Computed values

crystal  symmetry  theory  longest distance from Tl to its first shell of neighbours [Å]
TlInSeTe  Ima2, No. 46  DFT-PBEsol  3.507